Within HSE06 hybrid DFT, monoclinic Cu₈Li₅Zn in C2/m, monoclinic (remark: doubtful: it includes the strain energy of another functional's geometry) is found to have an energy of mixing from Cu4Zn3 and Cu4Li3 in the Immm structure of -18.04 meV/atom.